| Crystal | System | Method | d(Co_ads–Si_surf), shortest [Å] | Shortest Co-Co bond length at the adsorbate/surface interface [Å] | d(Cl_ads–Si_surf), shortest [Å] | Co–Cl bond length in the adsorbate [Å] |
|---|---|---|---|---|---|---|
| CoCl/Si-terminated CoSi2(111) with an H precoverage of 10.8 nm⁻² | cell cross-section 1.12 nm^2 | rev-vdW-DF2 | 2.27 | 2.55 | 2.24 | 2.39 |